aqueous-phase transformation of octahedral [InCl(OH)(H2O)4]⁺ (S = 0) into trigonal bipyramidal [InCl(OH)(H2O)3]⁺ (S = 0), balanced by liquid water | LC-ωPBE-D3(BJ)/SMD//B3LYP-D4 with no outer waters (remark: not checked against measurements) | Gibbs energy change under standard-state conditions at 25 °C 5.8 kJ/mol
aqueous conversion of [Zn(CH5N)(H2O)5]²⁺ (octahedral, singlet, ligand bound by 1 amine N) to [Zn(CH5N)(H2O)3]²⁺ (tetrahedral, singlet, ligand bound by 1 amine N), balanced by liquid water; ligand, in any protonation state: methylamine | LC-ωPBE-D3(BJ)/SMD//B3LYP-D4 with no outer waters (remark: not checked against measurements) | Gibbs energy change under standard-state conditions at 25 °C 4.4 kJ/mol
aqueous conversion of [Cu(C3H4N2)2]⁺ (linear, singlet, ligand bound by 2 ring N, protonated at ring N ×2) to [Cu(C3H4N2)2(H2O)]⁺ (T-shaped, singlet, ligand bound by 2 ring N, protonated at ring N ×2), balanced by liquid water; ligand, in any protonation state: imidazole | ωB97M-V/SMD//B3LYP-D4 with no outer waters (remark: not checked against measurements) | Gibbs energy change under standard-state conditions at 25 °C 11.2 kJ/mol
aqueous conversion of [Hf(HO2)2(O2)(OH)2]²⁻ (distorted pentagonal bipyramidal, singlet, ligand bound by 4 O and 1 OH, protonated at O and coordinated O) to [Hf(HO2)3(OH)3]²⁻ (pentagonal bipyramidal, singlet, ligand bound by 3 O and 1 OH, protonated at O ×2 and coordinated O), balanced by liquid water; ligand, in any protonation state: peroxide | r2SCAN-D4/SMD//B3LYP-D4 with no outer waters (remark: not checked against measurements) | Gibbs energy change under standard-state conditions at 25 °C 15.6 kJ/mol
aqueous conversion of [MoCl(OH)5]²⁻ (octahedral, triplet) to [MoOCl(OH)3]²⁻ (trigonal bipyramidal, triplet), balanced by liquid water | LC-ωPBE-D3(BJ)/SMD//B3LYP-D4 with no outer waters (remark: not checked against measurements) | Gibbs energy change under standard-state conditions at 25 °C 20.9 kJ/mol
aqueous conversion of [CeF4(H2O)4] (dodecahedral, singlet) to [CeF4(H2O)2] (octahedral, singlet), balanced by liquid water | r2SCAN-D4/SMD//B3LYP-D4 with no outer waters (remark: not checked against measurements) | Gibbs energy change under standard-state conditions at 25 °C -4.9 kJ/mol
aqueous conversion of [Zn(C3H4N2)(OH)(H2O)3]⁺ (trigonal bipyramidal, singlet, ligand bound by 1 ring N, protonated at ring N) to [Zn(C3H3N2)(H2O)5]⁺ (octahedral, singlet, ligand bound by 1 ring N), balanced by liquid water; ligand, in any protonation state: pyrazole | ωB97M-V/SMD//B3LYP-D4 with 12 explicit outer waters and a learned potential's vibrations (remark: not checked against measurements; unsure by about 10 kJ/mol) | Gibbs energy change under standard-state conditions at 25 °C 15.0 kJ/mol
aqueous conversion of [LaF(OH)(H2O)6]⁺ (distorted dodecahedral, singlet) to [LaF(OH)(H2O)4]⁺ (octahedral, singlet), balanced by liquid water | ωB97M-V/SMD//B3LYP-D4 with no outer waters (remark: not checked against measurements) | Gibbs energy change under standard-state conditions at 25 °C -11.4 kJ/mol
aqueous conversion of [Ba(C4H4O6)(H2O)7] (distorted bicapped square antiprismatic, singlet, ligand bound by 2 alcohol OH and 1 carboxyl O, protonated at coordinated alcohol O ×2) to [Ba(C4H4O6)(H2O)6] (capped square antiprismatic, singlet, ligand bound by 2 alcohol OH and 1 carboxyl O, protonated at coordinated alcohol O ×2), balanced by liquid water; ligand, in any protonation state: L-tartrate | ωB97M-V/SMD//B3LYP-D4 with no outer waters (remark: not checked against measurements) | Gibbs energy change under standard-state conditions at 25 °C -10.3 kJ/mol
aqueous conversion of [Zn(C4H4NO2)(H2O)5]⁺ (octahedral, singlet, ligand bound by 1 amide N) to [Zn(C4H4NO2)(H2O)4]⁺ (trigonal bipyramidal, singlet, ligand bound by 1 amide N), balanced by liquid water; ligand, in any protonation state: succinimidate | PBE0-D3(BJ)/SMD//B3LYP-D4 with no outer waters (remark: not checked against measurements) | Gibbs energy change under standard-state conditions at 25 °C 2.4 kJ/mol
the aqueous conversion of [In(C2H6O2)(H2O)5]³⁺ (octahedral, singlet, ligand bound by 1 alcohol OH, protonated at alcohol O and coordinated alcohol O) to [In(C2H6O2)(H2O)6]³⁺ (capped trigonal prismatic, singlet, ligand bound by 1 alcohol OH, protonated at alcohol O and coordinated alcohol O), balanced by liquid water; ligand, in any protonation state: ethylene glycol | LC-ωPBE-D3(BJ)/SMD//B3LYP-D4 with no outer waters (remark: not checked against measurements) | Gibbs energy change under standard-state conditions at 25 °C 19.0 kJ/mol
the aqueous conversion of [Fe(NH2OH)2(H2O)4]²⁺ (octahedral, quintet, ligand bound by 2 O on N, protonated at amine N ×2) to [Fe(NH2OH)2(H2O)3]²⁺ (trigonal bipyramidal, quintet, ligand bound by 2 O on N, protonated at amine N ×2), balanced by liquid water; ligand, in any protonation state: hydroxylamine | PBE0-D3(BJ)/SMD//B3LYP-D4 with no outer waters (remark: not checked against measurements) | Gibbs energy change under standard-state conditions at 25 °C 4.2 kJ/mol
aqueous conversion of [Ru(C2H3O2)2(H2O)4]⁺ (octahedral, doublet, ligand bound by 2 carboxyl O) to [Ru(C2H3O2)2(H2O)3]⁺ (octahedral, doublet, ligand bound by 3 carboxyl O), balanced by liquid water; ligand, in any protonation state: acetate | ωB97M-V/SMD//B3LYP-D4 with no outer waters (remark: not checked against measurements) | Gibbs energy change under standard-state conditions at 25 °C 10.4 kJ/mol
aqueous conversion of [Al(C6H4NO2)(H2O)4]²⁺ (octahedral, singlet, ligand bound by 1 carboxyl O and 1 ring N) to [Al(C6H5NO2)(OH)(H2O)4]²⁺ (octahedral, singlet, ligand bound by 1 carboxyl O, protonated at ring N), balanced by liquid water; ligand, in any protonation state: picolinate | ωB97M-V/SMD//B3LYP-D4 with no outer waters (remark: not checked against measurements) | Gibbs energy change under standard-state conditions at 25 °C 21.9 kJ/mol
aqueous conversion of [MnCl4(H2O)2]⁻ (octahedral, quintet) to [MnCl4(H2O)]⁻ (square pyramidal, quintet), balanced by liquid water | r2SCAN-D4/SMD//B3LYP-D4 with no outer waters (remark: not checked against measurements) | Gibbs energy change under standard-state conditions at 25 °C -2.9 kJ/mol
aqueous conversion of [ZrF3(OH)(H2O)4] (dodecahedral, singlet) to [ZrF3(OH)(H2O)3] (capped octahedral, singlet), balanced by liquid water | ωB97M-V/SMD//B3LYP-D4 with no outer waters (remark: not checked against measurements) | Gibbs energy change under standard-state conditions at 25 °C 3.7 kJ/mol
aqueous conversion of [Fe(C2H3N3)(H2O)5]³⁺ (octahedral, sextet, ligand bound by 1 ring N, protonated at ring N) to [Fe(C2H4N3)(OH)(H2O)4]³⁺ (octahedral, sextet, ligand bound by 1 ring N, protonated at ring N ×2), balanced by liquid water; ligand, in any protonation state: 1,2,4-triazole | PBE0-D3(BJ)/SMD//B3LYP-D4 with no outer waters (remark: not checked against measurements) | Gibbs energy change under standard-state conditions at 25 °C 10.8 kJ/mol
aqueous conversion of [Bi(C3H4N2)(OH)(H2O)4]²⁺ (pentagonal pyramidal, singlet, ligand bound by 1 ring N, protonated at ring N) to [Bi(C3H4N2)(OH)(H2O)3]²⁺ (square pyramidal, singlet, ligand bound by 1 ring N, protonated at ring N), balanced by liquid water; ligand, in any protonation state: pyrazole | ωB97M-V/SMD//B3LYP-D4 with no outer waters (remark: not checked against measurements) | Gibbs energy change under standard-state conditions at 25 °C 0.1 kJ/mol
aqueous conversion of [Mn(HO2)3(H2O)3]⁻ (distorted octahedral, sextet, ligand bound by 2 O and 1 OH, protonated at O ×2 and coordinated O) to [Mn(HO2)3(H2O)2]⁻ (trigonal bipyramidal, sextet, ligand bound by 3 O, protonated at O ×3), balanced by liquid water; ligand, in any protonation state: peroxide | r2SCAN-D4/SMD//B3LYP-D4 with no outer waters (remark: not checked against measurements) | Gibbs energy change under standard-state conditions at 25 °C -3.0 kJ/mol
aqueous conversion of [Ni(C4H13N3)(H2O)3]²⁺ (octahedral, triplet, ligand bound by 3 amine N) to [Ni(C4H13N3)(H2O)]²⁺ (square planar, singlet, ligand bound by 3 amine N), balanced by liquid water; ligand, in any protonation state: diethylenetriamine | r2SCAN-D4/SMD//B3LYP-D4 with no outer waters (remark: not checked against measurements) | Gibbs energy change under standard-state conditions at 25 °C 41.5 kJ/mol
the aqueous conversion of [MoOF(OH)4]²⁻ (distorted octahedral, doublet) to [MoO2F(OH)2]²⁻ (trigonal bipyramidal, doublet), balanced by liquid water | PBE0-D3(BJ)/SMD//B3LYP-D4 with no outer waters (remark: not checked against measurements) | Gibbs energy change under standard-state conditions at 25 °C -7.9 kJ/mol
aqueous conversion of [Ga(C6H6O7)(H2O)4]⁺ (octahedral, singlet, ligand bound by 1 alcohol O and 1 carboxyl O, protonated at carboxyl O ×2) to [Ga(C6H7O7)(OH)(H2O)3]⁺ (octahedral, singlet, ligand bound by 1 alcohol OH and 1 carboxyl O, protonated at carboxyl O ×2 and coordinated alcohol O), balanced by liquid water; ligand, in any protonation state: citrate | LC-ωPBE-D3(BJ)/SMD//B3LYP-D4 with no outer waters (remark: not checked against measurements) | Gibbs energy change under standard-state conditions at 25 °C 14.2 kJ/mol
the aqueous conversion of [ScF3(H2O)3] (octahedral, singlet) to [ScF3(H2O)2] (trigonal bipyramidal, singlet), balanced by liquid water | r2SCAN-D4/SMD//B3LYP-D4 with no outer waters (remark: not checked against measurements) | Gibbs energy change under standard-state conditions at 25 °C 18.3 kJ/mol
conversion of singlet octahedral [InF4(H2O)2]⁻ to singlet trigonal bipyramidal [InF4(H2O)]⁻ in aqueous solution, balanced by liquid water | PBE0-D3(BJ)/SMD//B3LYP-D4 with no outer waters (remark: not checked against measurements) | Gibbs energy change under standard-state conditions at 25 °C 4.6 kJ/mol
aqueous conversion of [Sb(C4H3O6)(OH)]⁻ (distorted trigonal pyramidal, singlet, ligand bound by 1 alcohol O and 1 carboxyl O, protonated at alcohol O) to [Sb(C4H3O6)(OH)(H2O)]⁻ (seesaw, singlet, ligand bound by 1 alcohol O and 1 carboxyl O, protonated at alcohol O), balanced by liquid water; ligand, in any protonation state: L-tartrate | LC-ωPBE-D3(BJ)/SMD//B3LYP-D4 with no outer waters (remark: not checked against measurements) | Gibbs energy change under standard-state conditions at 25 °C 9.4 kJ/mol
the aqueous conversion of [CrO2(O2)(H2O)] (roughly trigonal bipyramidal, singlet, ligand bound by 2 O) to [CrO2(O2)(H2O)2] (trigonal prismatic, singlet, ligand bound by 2 O), balanced by liquid water; ligand, in any protonation state: peroxide | PBE0-D3(BJ)/SMD//B3LYP-D4 with no outer waters (remark: not checked against measurements) | Gibbs energy change under standard-state conditions at 25 °C 32.3 kJ/mol
the aqueous conversion of [VO2(C4H4O6)(H2O)]⁻ (distorted trigonal bipyramidal, singlet, ligand bound by 1 alcohol O and 1 carboxyl O, protonated at alcohol O and carboxyl O) to [VO(C4H3O6)(OH)(H2O)]⁻ (octahedral, singlet, ligand bound by 1 alcohol O and 2 carboxyl O, protonated at alcohol O), balanced by liquid water; ligand, in any protonation state: L-tartrate | r2SCAN-D4/SMD//B3LYP-D4 with no outer waters (remark: not checked against measurements) | Gibbs energy change under standard-state conditions at 25 °C 0.6 kJ/mol
aqueous conversion of [Ru(SO4)(H2O)5]⁺ (octahedral, doublet, ligand bound by 1 sulfuryl O) to [Ru(HSO4)(OH)(H2O)4]⁺ (octahedral, doublet, ligand bound by 1 sulfuryl O, protonated at sulfuryl O), balanced by liquid water; ligand, in any protonation state: sulfate | ωB97M-V/SMD//B3LYP-D4 with no outer waters (remark: not checked against measurements) | Gibbs energy change under standard-state conditions at 25 °C 10.0 kJ/mol
the aqueous conversion of [Cu(CO3)(H2O)2]⁻ (T-shaped, singlet, ligand bound by 1 O) to [Cu(HCO3)(OH)]⁻ (linear, singlet, ligand bound by 1 O, protonated at O), balanced by liquid water; ligand, in any protonation state: carbonate | ωB97M-V/SMD//B3LYP-D4 with no outer waters (remark: not checked against measurements) | Gibbs energy change under standard-state conditions at 25 °C -17.6 kJ/mol
the aqueous conversion of [CdCl(OH)(H2O)3] (distorted trigonal bipyramidal, singlet) to [CdCl(OH)(H2O)2] (tetrahedral, singlet), balanced by liquid water | ωB97M-V/SMD//B3LYP-D4 with no outer waters (remark: not checked against measurements) | Gibbs energy change under standard-state conditions at 25 °C -2.5 kJ/mol
aqueous conversion of [La(C2H4NO2)(H2O)8]²⁺ (tricapped trigonal prismatic, singlet, ligand bound by 1 carboxyl O) to [La(C2H4NO2)(H2O)7]²⁺ (dodecahedral, singlet, ligand bound by 1 carboxyl O), balanced by liquid water; ligand, in any protonation state: glycinate | PBE0-D3(BJ)/SMD//B3LYP-D4 with no outer waters (remark: not checked against measurements) | Gibbs energy change under standard-state conditions at 25 °C -11.1 kJ/mol
the aqueous conversion of [FeF(OH)(H2O)4] (octahedral, quintet) to [FeF(OH)(H2O)3] (square pyramidal, quintet), balanced by liquid water | ωB97M-V/SMD//B3LYP-D4 with no outer waters (remark: not checked against measurements) | Gibbs energy change under standard-state conditions at 25 °C -2.0 kJ/mol